Simulation summary

HfRhP (space group P31m)
functional: v2-sregTM
density of electronic states g(E) within roughly 0.4 eV on either side of the Fermi level: 0.468 states/eV per atom

Hf₂GeAs₃ (space group P-4m2)
functional: AM05
density of electronic states g(E) within roughly 0.4 eV on either side of the Fermi level: 0.313 states/eV per atom

Tb₂CoGa₈ (space group P4/mmm)
functional: GGA-PBEsol
remark: not the ground state
density of electronic states g(E) within roughly 0.4 eV on either side of the Fermi level: 1.235 states/eV per atom
near-EF spin polarization: -74.24 %
maximum atom-resolved spin moment: 5.897 μB

BaPd8P2 (space group C2/m)
functional: HSE
density of electronic states g(E) within roughly 0.4 eV on either side of the Fermi level: 0.307 states/eV per atom

TaW₂Mo₅ (space group I4/mmm), neutral v_W, 32-atom cell
functional: r²SCAN+SOC
density of electronic states g(E) within roughly 0.4 eV on either side of the Fermi level: 0.562 states/eV per atom

Nb₂MoCu (space group P4/mmm), neutral Nb_Cu, 32-atom cell
functional: GGA-PBEsol
density of electronic states g(E) within roughly 0.4 eV on either side of the Fermi level: 0.762 states/eV per atom

MnAu7 (space group I4/mmm), neutral Mn vacancy, 32-atom cell
functional: r²SCAN
density of electronic states g(E) within roughly 0.4 eV on either side of the Fermi level: 0.314 states/eV per atom
near-EF spin polarization: -4.98 %
total magnetic moment per cell: 4.7 μB
maximum atom-resolved spin moment: 4.327 μB

Hf₃Ir₂Au₃ (space group P-62m), Pd_Au, 1 in 9
functional: HSE12s
remark: doubtful
density of electronic states g(E) within roughly 0.4 eV on either side of the Fermi level: 0.373 states/eV per atom

Sn₃SbBi₃ (space group P-1)
functional: GGA-PBEsol
density of electronic states g(E) within roughly 0.4 eV on either side of the Fermi level: 0.546 states/eV per atom

Ca₆Pt₅Au (space group Immm), neutral Oᵢ, 24-atom cell
functional: HSE
density of electronic states g(E) within roughly 0.4 eV on either side of the Fermi level: 0.201 states/eV per atom

YCuC (space group P42/mmc)
functional: LDA+SOC
density of electronic states g(E) within roughly 0.4 eV on either side of the Fermi level: 0.393 states/eV per atom

ZrVCu2Ge4 (space group P4mm), Al substituting for Ge (next to 4 Cu and 4 V), 1 in 16
functional: GGA-PBEsol
density of electronic states g(E) within roughly 0.4 eV on either side of the Fermi level: 0.364 states/eV per atom

Mg3TiTa3N8 (space group R-3m), neutral Ta-on-Mg antisite, 30-atom cell
functional: HSE
remark: doubtful: the average over energy may be far from the value at the Fermi level itself, and can even change the other way
density of electronic states g(E) within roughly 0.4 eV on either side of the Fermi level: 0.178 states/eV per atom

Zr₃Mn₂Au (space group P4/mmm), neutral v_Zr (14-fold site), 24-atom cell
functional: HISS
density of electronic states g(E) within roughly 0.4 eV on either side of the Fermi level: 0.636 states/eV per atom
near-EF spin polarization: -29.85 %
total magnetic moment per cell: 23.29 μB
maximum atom-resolved spin moment: 4.087 μB

A15 elemental iron, neutral v_Fe (14-fold site), 32-atom cell
functional: r²SCAN
density of electronic states g(E) within roughly 0.4 eV on either side of the Fermi level: 0.649 states/eV per atom
near-EF spin polarization: -61.54 %
total magnetic moment per cell: 84.7 μB
maximum atom-resolved spin moment: 2.996 μB

V-phase Sc₂AlSi₂
functional: GGA-PBEsol
density of electronic states g(E) within roughly 0.4 eV on either side of the Fermi level: 0.380 states/eV per atom
Hill shear modulus: 79.52 GPa
Young's modulus (Voigt–Reuss–Hill average): 191.7 GPa
C11: 194.6 GPa
C12: 72.46 GPa
C13: 66.26 GPa

Heusler Co2MnGa (space group Fm-3m)
functional: GGA-PBEsol
density of electronic states g(E) within roughly 0.4 eV on either side of the Fermi level: 0.703 states/eV per atom
near-EF spin polarization: 59.55 %
maximum atom-resolved spin moment: 2.575 μB
observed: ordered moment 3 μB (L21, for Mn)

chromium monosilicide (space group P4/nmm), neutral Cr_Si, 32-atom cell
functional: GGA-PBEsol
density of electronic states g(E) within roughly 0.4 eV on either side of the Fermi level: 0.595 states/eV per atom
near-EF spin polarization: 3.33 %
total magnetic moment per cell: 0.640 μB
maximum atom-resolved spin moment: 0.512 μB

HfZr₇S₄ (space group P-3m1), middle pair
functional: GGA-PBEsol
density of electronic states g(E) within roughly 0.4 eV on either side of the Fermi level: 0.579 states/eV per atom
energy of the pair relative to the two isolated defects: -0.003 eV

Ba₂CaPt₇Al₂ (space group C2/m)
functional: HSE03
density of electronic states g(E) within roughly 0.4 eV on either side of the Fermi level: 0.314 states/eV per atom

NbMoS₂Se₂ (space group P3m1), I_Se (next to 3 Nb), 1 in 8
functional: r²SCAN+D3(BJ)
density of electronic states g(E) within roughly 0.4 eV on either side of the Fermi level: 0.275 states/eV per atom

Sr₂AuZn₄Ge₃ (space group C222), Ca_Sr, 1 in 6
functional: optB88-vdW
density of electronic states g(E) within roughly 0.4 eV on either side of the Fermi level: 0.323 states/eV per atom

Y₄ZrSi₃ (space group P-31m), Hf_Zr, 1 in 4
functional: LDA
density of electronic states g(E) within roughly 0.4 eV on either side of the Fermi level: 0.795 states/eV per atom

NbMo₃S₃Se₅ (space group Cm), neutral v_S (next to 3 Mo), 24-atom cell
functional: r²SCAN-L
density of electronic states g(E) within roughly 0.4 eV on either side of the Fermi level: 0.391 states/eV per atom